Computed values

formula  space group  case  theory  remark  result  experimental value
NiPdIn2  Pmm2  +1% biaxial strain in the (001) plane, other dimensions held  r²SCAN  -  electronic density of states near the Fermi level (within about 0.4 eV) 0.405 states/eV per atom; energy relative to the unstrained structure 2.986 meV per atom; mean in-plane stress σ∥ (positive = tensile) 2.783 GPa  -
C1 Ga1 W2  #194  -  LDA  doubtful: it includes the strain energy of another functional's geometry  formation energy per atom 0.01 eV atom⁻¹  -
Al1 N1 O8 Sc4 Si1  #14  -  MACE-MPA-0 (machine-learned potential)  without LO-TO splitting  highest-frequency Γ mode without LO–TO splitting 1007 1/cm  -
PtAg3Cu4  Pmm2  +1% biaxial strain in the (100) plane  MACE-MPA-0 (machine-learned potential)  -  volume 14.9 A^3/atom  -
Ba2 Hf1 Se4  #11  strained +3.38% in shear between [100] and [010]  r²SCAN  -  energy relative to the unstrained structure 0.354 meV per atom; shear stress 0.103 GPa  -
Mg2Pb2S2TeSe  Pm  -  SOGGA11-X  -  calculated electronic band gap 3.46 eV  -
4H-ZnS  P63mc  -1% uniaxial strain along [1-100]  B3PW91  -  calculated Eg^dir 3.536 eV  unstrained ZnS (4H, P63mc): band gap = 3.85 eV
BeLi2GeSe4  Ama2  -  r2SCAN-L  doubtful: it includes the strain energy of another functional's geometry  formation energy per atom -0.74 eV atom⁻¹  -